Computed values

formula  symmetry  case  functional  Li intercalation capacity [mAh/g]
nickel perrhenate (NiRe2O8)  P-3m1  element: Li  r2SCAN+U  94
KFeSi3O8  P3  element: Li  r2SCAN+U  85
cubic hafnium pyrovanadate  Pa-3  element: Li  r2SCAN+U  17
Fe2W2MoO12  Pbcn  element: Li  r2SCAN+U  69